Calculated properties

Calculations on an O atom (bonded to 1 In and 2 Ga; 3.54 Å from the defect) at interstitial H (charge -1; as a hydroxyl; nearest metals Ga at 2.4 Å, Zn at 2.4 Å, In at 2.7 Å, Ga at 3.0 Å and Ga at 3.0 Å) in In-Ga-Zn oxide (amorphous, 1:3:2 metal atomic ratio) with LAK on r2SCAN geometries (remark: such values missed their lab check; a learned potential made the glass; metals trap two of the electrons, and in HSE06 such forms are almost never as stable as charge +1; the sign means little, as η is near 1) yield a quadrupole coupling C_Q of ¹⁷O of 3.88 MHz.
With HSE06+D3(BJ)//r2SCAN+rVV10, we obtain for a 6-atom Zn cluster on bare β-Si3N4(0001) (lowest form found, unreacted with the surface) (remark: the same calculation in r2SCAN+rVV10 missed its lab check; the surface is metastable, as it has a lower form; the flat form isn't level) a binding energy per atom against free atoms (positive if bound) of 1.93 eV and an energy to split into adsorbed clusters of 4 and 2 atoms of 0.32 eV.
With r2SCAN meta-GGA, we obtain for a freestanding [100]-oriented nanowire, 0.99 nm in diameter, of TaN in Fm-3m, #225 (Ta16N16 per period, 32 atoms in total) a share of the bulk's bonds lost in the ideal cut (bonds of up to 2.64 Å) of 17 % and a share of undercoordinated atoms in the ideal cut of 75 %.
With DFT-LDA, we obtain for antipolar orthorhombic (Pbca) ZrO2 with Y on 3.12% of the cation sites and Cl on 1.56% of the anion sites (stress-free, one quasi-random Zr31YO63Cl cell) (remark: not checked against measurements) a shortest edge of the pseudocubic cell of 5.012 Å, a middle edge of the pseudocubic cell of 5.052 Å and a longest edge of the pseudocubic cell of 5.231 Å.
With DD-RSH-CAM, we obtain for Fe_Ge in rutile GeO2 in P4_2/mnm, #136 (remark: less sure for a partly filled d or f shell; the host's gap may be too wide; this method missed its lab check) a transition level above valence band (+1/0) of 0.42 eV, a transition level below conduction band (+1/0) of 4.77 eV, a transition level above valence band (0/-1) of 0.90 eV and a transition level below conduction band (0/-1) of 4.30 eV.
Calculations on the O atom (of those within 4 Å) whose 1s level changes most at interstitial H (charge -1) in In-Ga-Zn oxide (amorphous, 1:1:4 metal atomic ratio) with LAK on r2SCAN geometries (remark: such values missed their lab check; a learned potential made the glass; some sites include a lasting rearrangement of the glass; most sites probably have a lower form) yield a size of the quadrupole coupling C_Q of ¹⁷O (mean over 24 sites) of 3.20 MHz, a size of the quadrupole coupling C_Q of ¹⁷O (lowest of 24 sites) of 0.90 MHz, a size of the quadrupole coupling C_Q of ¹⁷O (highest of 24 sites) of 4.57 MHz, a scatter (1σ) of the size of the quadrupole coupling C_Q of ¹⁷O (over 24 sites) of 1.02 MHz, a size of the quadrupole coupling C_Q of ¹⁷O (mean over the 3 sites where it's bonded to 1 Ga and 3 Zn) of 2.45 MHz and a size of the quadrupole coupling C_Q of ¹⁷O (mean over the 3 sites where it's bonded to 1 In, 1 Ga and 1 Zn) of 4.27 MHz.
With rev-vdW-DF2, we obtain for the reaction H2* + Br* → HBr* + H* on Al-terminated D023-ZrAl3(110) (remark: not checked against measurements) a reaction energy (each species adsorbed separately) of 1.40 eV.
Calculations on Sc_Y in cubic Y2O3 (charge 0, on the Y site with 6 O at 2.28 Å, atom: O with 1 Sc at 2.18 Å and 3 Y at 2.26 to 2.33 Å, 2.2 Å from the defect) with PBEsol ΔSCF on r2SCAN geometries (remark: such values missed their lab check) yield a core-level O 1s binding-energy shift (relative to the perfect crystal) of -0.06 eV.
Calculations on C-doped BP (F-43m, 6.7×10²⁰ cm⁻³, 1.56% of P sites substituted) (periodic dopants in the neutral charge state, lattice vectors of the r2SCAN-relaxed undoped host, spin-orbit effects omitted) with r2SCAN meta-GGA (remark: not checked against measurements) yield a Fermi level below the valence band edge (undoped host with as many holes in rigid bands) of 0.229 eV and a density of states at the Fermi level (undoped host with as many holes in rigid bands) of 4.5e+21 per eV per cm³.
With rev-vdW-DF2, we obtain for the sublimation Mg2(thd)2(dmamp)2(s) → Mg2(thd)2(dmamp)2(g) (molecular solid crystallizing in P-1, primitive cell containing 1 formula unit) (remark: this method missed its lab check on differences between like compounds; probably too high, as the crystal has no thermal expansion or disorder; a very soft mode may overstate the entropy and pressure) a sublimation entropy at 298 K and 1 bar of 311 J/(mol K).
Calculations on vanadium replacing La in hexagonal La2O3 in P-3m1, #164 (total magnetic moment 1 μB for q = +3 and 0 μB for q = +2) with HSE06 hybrid DFT (remark: from an extrapolated curve; such values missed their lab check) yield a relaxation energy (charge +3, from the geometry of charge +2) of 1.01 eV and a Huang Rhys factor (charge +3, from the geometry of charge +2) of 37.
With HSE06-D3(BJ) on r2SCAN+rVV10 geometries, we obtain for an isolated Ar atom on unsupported monolayer WSe2 (1H phase) with one upper-surface Se vacancy (remark: r2SCAN+rVV10 missed its lab check on the few such cases measured) an adsorption energy (in its physisorption well on the upper side, negative if bound) of -0.128 eV.
Calculations on the reactant complex of the gas-phase abstraction Rh(EtCp)(CO)2 + CH3 → Rh(cyclo[C(CHCH3)CHCHCHCH])(CO)2 + CH4 (doublet state) with ωB97M-V//ωB97X-D3(BJ) (remark: not checked against measurements) yield an enthalpy at 298 K relative to the separated reactants of -4.2 kJ/mol.
With r2SCAN+rVV10 on rev-vdW-DF2 geometries, we obtain for an ordered monolayer of the thiol C8H18S (R-SH → RS* + ½ H2, R = octyl) on bare WC(0001), ending in W (3.9 molecules per nm², 2 per cell) (remark: this kind of calculation missed its lab check; such changes were mostly too negative) a change in work function on coating of -2.41 eV.
Calculations on a Cl atom (bonded to Ir of the surface) of reacted NbCl5 (split into Cl4Nb (on Ir and O) and Cl (on Ir)) on Ir(111), with a quarter layer of O in fcc hollows (2×2) (coverage 0.98 per nm²) with r2SCAN on r2SCAN+rVV10 geometries (remark: other products may be lower) yield a Bader charge of Cl (ground state) of -0.35 e, a Bader charge of Cl (with the core hole, counting its charge) of 0.07 e and an adsorbate's gain of Bader electrons with the core hole (which overstates the charge transfer) of 0.66.
Calculations on vacancy-compensated Ga-doped Pca2₁ Hf0.5Zr0.5O2, Ga on 12.5% of cation sites and vacancies on 3.12% of O sites ((001) layer under equibiaxial strain of +2%, one Hf14Zr14Ga4O62 special quasi-random cell, domain-wall-free switching through Pbcm with oxygen displaced across the cation layers) with HSE06 on r2SCAN+rVV10 geometries (remark: not checked against measurements; the polar phase is strongly distorted; includes an atom's hop to another site) yield a switching barrier of 204.0 meV per formula unit.